Simulation summary

r2SCAN meta-GGA run on InSc3CN (space group No. 164) finished: resistivity times mean free path along worst axis = 506 ×10⁻¹⁶ Ω m², spin polarisation of current = 7 %
r2SCAN meta-GGA run on VNa8As4 (space group No. 227) finished: volume = 24 Å³/atom